Computed values

With HSE06 ΔSCF on r²SCAN+rVV10 geometries, we obtain for a C atom (in C4H8O; bonded to H, O and C, and to C of the surface) of reacted butanal (turned into C5H11O (with CH3 from the slab, on Si)) on amorphous SiO2 with 4.1 Si-CH3 groups/nm² (coverage 0.69 per nm²) (remark: its lab check passed, but had no case like this; one small patch, and a learned potential made the glass; other products may be lower) a core-level C 1s binding energy (from the vacuum level of the adsorbate-free surface, calibrated to one measured line) of 291.10 eV.